First-principles data

Q: What does DFT-r2SCAN give for a random solid solution of SrxRu1−xO (x = 0.938) (space group Fm-3m, No. 225)?
A: The formation energy is -2.77 eV/atom.

Q: What does DFT-r2SCAN give for a random solid solution of Nb1−xMox (x = 0.25) (space group Im-3m, No. 229)?
A: The formation energy is -0.05 eV/atom.

Q: What does r2SCAN+rVV10 give for triclinic CuBi2CsBr8 (space group P-1, No. 2)?
A: The formation energy is -0.89 eV/atom.

Task: estimate the r2SCAN+U result for a random solid solution of NixMg1−xMoO4 (x = 0.25) (space group P2/c, No. 13).
Answer: formation energy -2.23 eV/atom

Q: What does DFT-r2SCAN give for triclinic Ag2F5 (space group P-1, No. 2)?
A: The formation energy is -1.25 eV/atom.

Q: What does r2SCAN+rVV10 give for orthorhombic ZnY3C3 (space group Pmma, No. 51)?
A: The formation energy is -0.45 eV/atom.

Task: estimate the DFT-r2SCAN result for Zn5TeSe4 (space group I-4m2).
Answer: formation energy -0.78 eV/atom

Task: estimate the r2SCAN+rVV10 result for orthorhombic MoNbS4 (space group Cmm2, No. 35).
Answer: formation energy -1.09 eV/atom

Q: What does r2SCAN+rVV10 give for monoclinic PdBrCl (space group P2_1/c, No. 14)?
A: The formation energy is -0.54 eV/atom.

Task: estimate the r2SCAN+rVV10 result for a random solid solution of ZnxPb1−xTe (x = 0.857) (space group F-43m, No. 216) (remark: The cell didn't keep the structure that is given, since its atoms moved up to 1.4 Å from their sites, so its values are those of a distorted form).
Answer: formation energy -0.45 eV/atom

Task: estimate the DFT-r2SCAN result for a random solid solution of MgxZn1−xSiN2 (x = 0.5) (space group Pna2_1, No. 33).
Answer: formation energy -1.17 eV/atom

Q: What does DFT-r2SCAN give for monoclinic Ga2Ca3N4 (space group C2/c, No. 15)?
A: The formation energy is -0.93 eV/atom.

Q: What does DFT-r2SCAN give for Ba2Bi2O7 (space group Imma)?
A: The formation energy is -1.83 eV/atom.

Task: estimate the DFT-r2SCAN result for a random alloy of Pt0.633Ag0.367S (space group P42/mmc).
Answer: formation energy -0.34 eV/atom

Q: What does r2SCAN+rVV10 give for a random solid solution of La2Sb0.75Bi0.25 (space group I4/mmm, No. 139)?
A: The formation energy is -1.05 eV/atom.

Q: What does r2SCAN+rVV10 give for BeCdSn2As4 (space group I-42m)?
A: The formation energy is -0.21 eV/atom.

Q: What does DFT-r2SCAN give for InGa3N4 (space group P-43m)?
A: The formation energy is -0.46 eV/atom.

Task: estimate the DFT-r2SCAN result for a random solid solution of TixV1−xAu4 (x = 0.75) (space group I4/m, No. 87).
Answer: formation energy -0.25 eV/atom

Task: estimate the DFT-r2SCAN result for a random alloy of La0.733Y0.267Ir3B2 (space group P6/mmm).
Answer: formation energy -0.72 eV/atom

Task: estimate the DFT-r2SCAN result for a random solid solution of ScxBi1−xVO4 (x = 0.125) (space group I4_1/amd, No. 141).
Answer: formation energy -2.23 eV/atom

Task: estimate the DFT-r2SCAN result for tetragonal AlCu2Li (space group P4/mmm, No. 123).
Answer: formation energy -0.19 eV/atom

Task: estimate the r2SCAN+rVV10 result for a random alloy of Pb0.233Y0.767Te (space group Fm-3m) (remark: The cell didn't keep the structure that is given, since its atoms moved up to 2.3 Å from their sites, the atoms of one kind of site moved 0.50 Å together and it was strained by 5%, so its values are those of a distorted form).
Answer: formation energy -1.32 eV/atom

Q: What does DFT-r2SCAN give for monoclinic silver hexafluoroaluminate (space group C2/m, No. 12)?
A: The formation energy is -2.27 eV/atom.

Q: What does r2SCAN+rVV10 give for trigonal GaSiSe3 (space group P-31m, No. 162)?
A: The formation energy is -0.52 eV/atom.

Q: What does r2SCAN+U give for monoclinic MnSi2O5 (space group C2/c, No. 15)?
A: The formation energy is -2.79 eV/atom.

Task: estimate the DFT-r2SCAN result for a random solid solution of CuAlxB1−xSe2 (x = 0.107) (space group I-42d, No. 122).
Answer: formation energy -0.23 eV/atom

Q: What does DFT-r2SCAN give for orthorhombic Al2Ba3N4 (space group Pnna, No. 52)?
A: The formation energy is -1.12 eV/atom.

Q: What does r2SCAN+rVV10 give for a random solid solution of CdxMg1−xTe (x = 0.486) (space group F-43m, No. 216)?
A: The formation energy is -0.78 eV/atom.

Task: estimate the r2SCAN+rVV10 result for BaSn2As2 (space group R-3m).
Answer: formation energy -0.66 eV/atom

Task: estimate the r2SCAN+rVV10 result for a random solid solution of (BixGa1−x)2Te3 (x = 0.8665) (space group R-3m, No. 166).
Answer: formation energy -0.26 eV/atom

Task: estimate the r2SCAN+rVV10 result for orthorhombic GaSeCl (space group Pmn2_1, No. 31).
Answer: formation energy -1.03 eV/atom

Task: estimate the DFT-r2SCAN result for a random solid solution of VxLa1−xPd3 (x = 0.25) (space group Pm-3m, No. 221).
Answer: formation energy -0.66 eV/atom